First-principles data

| Compound | Space group | System | Functional | Remark | Calculated electronic band gap [eV] | lab value |
|---|---|---|---|---|---|---|
| orthorhombic Ba<sub>2</sub>ZrSnS<sub>6</sub> (barium zirconium tin sulfide) | Pmn2<sub>1</sub> | - | M05-2X | - | 4.69 | - |
| Ba3Mg2Cu2As4 | P-3m1 | -1% uniaxial strain along [11-20] | r2SCAN | - | 0.31 | - |
| orthorhombic ordered AuIn<sub>0.25</sub>Ga<sub>0.25</sub>Al<sub>0.5</sub>S<sub>2</sub> | Amm2 | - | M06-HF | - | 6.38 | - |
| Cd5MgSe4Te2 | P3m1 | +1.6% uniaxial strain along [11-20] | PBE0 | - | 1.67 | - |
| orthorhombic Ru<sub>5</sub>Sn<sub>2</sub>Si (ruthenium tin silicide) | Fmmm | in the Fe<sub>5</sub>Sn<sub>2</sub>Si lattice | r2SCAN | doubtful: it relaxed to a cell whose proportions differ from the given one's by over 8% | 0.00 | - |
| trigonal SnMo<sub>2</sub>S<sub>2</sub>Se<sub>4</sub> | P3m1 | - | HSE06 | - | 0.00 | - |
| monoclinic ordered Sc<sub>4</sub>Pt<sub>2</sub>CuZn<sub>0.5</sub>Cd<sub>0.5</sub> | P2/m | -2.4% biaxial (001) strain at constant perpendicular cell length | HSE06 | - | 0.00 | - |
| gamma′-Ni3Al | Pm-3m | -1.6% uniaxial strain along [111] | PBEsol | - | 0.00 | unstrained Ni3Al (Cu3Au type, Pm-3m): band gap = 0 eV (a metal, no gap) |
| rhombohedral Mg<sub>4</sub>SnSe<sub>2</sub>Te<sub>3</sub> | R3m | - | r2SCAN | - | 0.28 | - |
| orthorhombic Ga<sub>2</sub>TaSbO<sub>8</sub> | Cmmm | under an applied pressure of 3 GPa | r2SCAN0 | - | 4.64 | - |
| Mg2CdSn3O6 | Cm | - | PBEsol+D3 | - | 1.29 | - |
| TiPt2Al5 | I4/mmm | -1.2% uniaxial strain along [100] | PBEsol+DMFT | - | 0.00 | - |
| monoclinic ordered Rb<sub>0.5</sub>Li<sub>0.5</sub>HBrCl | C2 | +1.2% [010] uniaxial strain | WC | - | 4.54 | - |
| BaCaTi2O6 | Pmm2 | - | HSE06 | - | 3.77 | - |
| tetragonal BaAlTe<sub>2</sub>F | P4/mmm | in the BaScTe<sub>2</sub>F lattice | HSEsol | - | 0.00 | - |
| tetragonal LaMnAl<sub>6</sub> intermetallic | P4/mmm | ferromagnetic configuration | MS-B86bl | - | 0.00 | - |